Calculated properties

| Formula | Symmetry | Case | Theory | Remark | Result |
|---|---|---|---|---|---|
| Cm3CdO4 | No. 166 | neutral V_Cd, 32 atoms per supercell | PBEsol+SOC | doubtful | DOS near EF (about ±0.4 eV) 0.496 states/eV per atom |
| Sr3InAlSi2 | Imm2 | (010) surface, 9.5 Å film | LDA | - | calculated VBM–CBM gap 0.00 eV |
| HfVO4 | C2/m | (100) surface, 12.1 Å film | vdW-DF-cx | - | total magnetic moment per atom 0.17 Bohr magnetons per atom |
| intermetallic MgAu4CuAl2 | No. 166 | (10-10) surface plane, thickness t = 3.9 Å | HSE12 | - | calculated VBM–CBM gap 0.00 eV |